Computed values

Task: estimate the DD-RSH-CAM result for an Au_Mo center in 2H-MoSe2.
Answer: shortest Au–Se bond length, q = +1 2.47 Å, displacement of Au from the lattice site in charge state +1 0.56 Å, shortest Au–Se bond length, q = 0 2.47 Å, displacement of Au from the lattice site in charge state 0 0.59 Å, shortest Au–Se bond length, q = -1 2.46 Å and displacement of Au from the lattice site in charge state -1 0.57 Å